Calculated properties

Rh1 Sc4 Te1 (Pnma, #62) by r2SCAN meta-GGA => D(EF) 0.70 per eV per atom
Bi1 Ca2 Sb2 (Immm, #71) by r2SCAN+rVV10 => rigidity modulus 21.1 GPa, modulus of elasticity 55.1 GPa, ν 0.30, density 5.90 g/cm³, bulk modulus of elasticity 46.3 GPa, universal anisotropy index A^U 1.5
H9 K2 Mg3 Rb1 (R-3m, #166) by r2SCAN meta-GGA => CBM effective mass 0.43 m0
B2 S5 Sr2 (P1, #1) by HSE06 hybrid DFT => calculated band gap 3.6 eV
Bi2 Ca1 Sr1 Zn1 (Cmc21, #36) by r2SCAN+rVV10 => size of the Ca NMR quadrupolar coupling CQ 0.983 MHz, position of the highest-frequency peak in the calcium NQR spectrum 0.211 MHz, principal EFG component Vzz at the Zn site 1.91 ×10²¹ V/m², EFG asymmetry parameter η at the Zn site 0.49, size of the Zn NMR quadrupolar coupling CQ 5.64 MHz, position of the highest-frequency peak in the zinc NQR spectrum 1.62 MHz
Nb2CSe2 (R-3m) by r2SCAN+rVV10 => unscreened free-carrier plasma energy ħω_p 3.17 eV, minimum principal-axis bare plasma energy ħω_p,min 1.30 eV, lowest plasmon excitation energy 21.48 eV, solar-weighted absorptance of an optically thick sample 53 %, VLT (10 nm film) 37 %, width of the hyperbolic frequency range 0.00 eV
Cu8 Ga2 Si1 (C2/m, #12) by r2SCAN meta-GGA => Drude plasma frequency 7.44 eV, Fermi-surface rms average of vF 9.95 ×10⁵ m/s, product of resistivity and mean free path 9.18 ×10⁻¹⁶ Ω m², smallest intraband plasma frequency 7.13 eV, ħω_p (max) 7.67 eV, product of resistivity and electron mean free path along the most favourable axis 8.92 ×10⁻¹⁶ Ω m²
C26H20B2Br2N4O4 (P-1, #2) by r2SCAN+rVV10 shifted to the HSE06 gap => calculated onset–gap separation (E_onset − E_gap) 0.04 eV, direct absorption edge (α = 10 μm⁻¹) 2.86 eV, direct contribution to the absorption coefficient at 589 nm 1.1 per μm, theoretical maximum power conversion efficiency of a 0.5 μm thick solar cell from direct absorption 21.8 %
Ge1 H1 U1 (Cmcm, #63) by r2SCAN meta-GGA => shortest U–H distance 2.33 Å, nearest-neighbour Ge–Ge distance 2.52 Å
P1 S5 Ta1 Tl1 (C2/m, #12) by r2SCAN+rVV10 => mean net atomic charge of Tl from Bader analysis 0.69 e, mean net atomic charge of Ta from Bader analysis 1.88 e, mean net atomic charge of P from Bader analysis 1.64 e, mean net atomic charge of S from Bader analysis -0.84 e
Pt1 Rh2 V1 (Ama2, #40) by r2SCAN meta-GGA => formation energy -0.5 eV atom⁻¹
C4H6Mn2O6 (P21/c, #14) by r2SCAN+U+rVV10 => n(Mn 3d) per atom summed over filled states 5.2, mean energy of the filled manganese 3d states measured from the valence band edge -2.27 eV, n(H 1s) per atom summed over filled states 0.5, mean energy of the filled hydrogen 1s states measured from the valence band edge -5.97 eV, n(C 2p) per atom summed over filled states 2.3, mean energy of the filled carbon 2p states measured from the valence band edge -6.23 eV
C14H10O2 (P-1, #2) by r2SCAN+rVV10 => C44 10.2 GPa, C55 5.9 GPa, C66 2.4 GPa, C14 2.5 GPa, C15 -2.6 GPa, C16 -0.6 GPa
MgInCrO4 (P4122) by r2SCAN+U shifted to the HSE06 gap => direct absorption edge (α = 1 μm⁻¹) 4.84 eV, calculated onset–gap separation (E_onset − E_gap) 0.71 eV, direct absorption edge (α = 10 μm⁻¹) 5.77 eV, direct contribution to the absorption coefficient at 589 nm 0.00 per μm, theoretical maximum power conversion efficiency of a 0.5 μm thick solar cell from direct absorption 0.0 %
NaAg2NpCl8 (P-1) by HSE06 hybrid DFT => calculated band gap 0.5 eV
Na2 Pu1 Se3 (C2/m, #12) by r2SCAN+rVV10 => n(Pu 6d) per atom summed over filled states 2.4, n(Pu 5f) per atom summed over filled states 5.1, mean energy of the filled plutonium 5f states measured from the valence band edge -1.28 eV, n(Se 4p) per atom summed over filled states 4.7, mean energy of the filled selenium 4p states measured from the valence band edge -1.63 eV
P1 Rh12 Sc4 (Im-3m, #229) by r2SCAN meta-GGA (remark: metallic, and in good metals electrons carry most of the heat) => Pugh's ductility index (B/G) 2.86, longitudinal acoustic velocity 5.63 km s⁻¹, transverse acoustic velocity 2.75 km s⁻¹, Debye velocity 3.09 km s⁻¹, θ_Debye 373 K, lower limit of lattice thermal conductivity 1.0 W/(m K)
Mg1 S4 Y2 (Cmc21, #36) by r2SCAN meta-GGA => convex hull distance ΔE_hull 20 meV atom⁻¹, cohesive energy per atom 5.29 eV atom⁻¹, density 3.62 g/cm³ [measured: density 3.63 g/cm³ (MnY2S4 type, X-ray)]
C12H10O4S2 (P-1, #2) by r2SCAN+rVV10 shifted to the HSE06 gap => refractive index at 589 nm for light polarized at 27° to a 1.59, refractive index at 589 nm for light polarized at 31° to b 2.02, 589 nm refractive index for polarization 29° off the c-axis 2.69
Ca1 Ir1 Pd1 Y1 (F-43m, #216) by r2SCAN meta-GGA => D(EF) 0.15 per eV per atom
Li2CrO4 (dilithium chromate) (R-3, #148) by r2SCAN + SOC => spin-splitting energy ΔE (VB) 0.00 meV, spin-splitting parameter α of the valence band 0.00 eV Å, magnitude of the conduction-band spin splitting 0.00 meV, spin-splitting coefficient αCB 0.00 eV Å
Ag2 Au2 In1 (C2/m, #12) by r2SCAN meta-GGA => calculated band gap in the presence of spin-orbit coupling 0.00 eV
MgAgAuAl (F-43m) by r2SCAN meta-GGA => reflectance at a wavelength of 450 nm 77 %, reflectance at a wavelength of 550 nm 66 %, reflectance at a wavelength of 633 nm 61 %, reflectance at a wavelength of 650 nm 59 %
CdSn2O2IBr (Cm) by r2SCAN+rVV10 => hole effective mass at 4° from the a axis 0.36 m0, b-axis hole effective mass 2.2 m0, effective hole mass along a direction tilted 4° from the normal to the a–b plane 4.3 m0
Ca1 Cl5 Mn1 Na1 (C2/c, #15) by r2SCAN+U+rVV10 shifted to the HSE06 gap => RI at 589 nm (almost normal to the bc plane) 1.66, 589 nm refractive index for polarization 5° off the c-axis 1.67, real part of the refractive index for E ∥ b at 589 nm 1.68
C22H27CoO6Ti (P1) by r2SCAN+rVV10 => n(Ti 3d) per atom summed over filled states 2.3, mean energy of the filled titanium 3d states measured from the valence band edge -2.64 eV, n(Co 3d) per atom summed over filled states 7.8, mean energy of the filled cobalt 3d states measured from the valence band edge -1.56 eV, n(H 1s) per atom summed over filled states 0.7, mean energy of the filled hydrogen 1s states measured from the valence band edge -5.76 eV
YIn2Bi (P4/mmm) by r2SCAN+rVV10 (remark: metallic, and in good metals electrons carry most of the heat) => Pugh's ductility index (B/G) 3.40, longitudinal acoustic velocity 3.14 km s⁻¹, transverse acoustic velocity 1.44 km s⁻¹, Debye velocity 1.63 km s⁻¹, θ_Debye 163 K, lower limit of lattice thermal conductivity 0.38 W/(m K)
Co8 Pd1 (I4/mmm, #139) by r2SCAN meta-GGA => average QTAIM atomic volume of Co 10.9 Å^3, average QTAIM atomic volume of Pd 15.0 Å^3
C1 In1 Mn2 (P63/mmc, #194) by r2SCAN meta-GGA => Im ε_inter at ħω = 3 eV 18, Im ε_inter at ħω = 5 eV 16
C4H10CuIN2 (C2/m) by r2SCAN+rVV10 => in-plane effective electron mass m*e,∥ 0.84 m0, DOS effective mass md* of the conduction band 0.71 m0, effective DOS Nc (T = 300 K) 1.5e+19 cm^-3, splitting between the lowest and second-lowest conduction bands 1.08 eV, hole effective mass 3.1 m0, effective hole mass in the layer plane 2.1 m0
Cu2 In1 Zr2 (Cmmm, #65) by r2SCAN meta-GGA => C44 63.0 GPa, C55 60.2 GPa, C66 81.1 GPa
SmRh3 (P63/mmc) by r2SCAN meta-GGA => real permittivity ε′ at 633 nm -11, imaginary part of the relative permittivity at 633 nm 31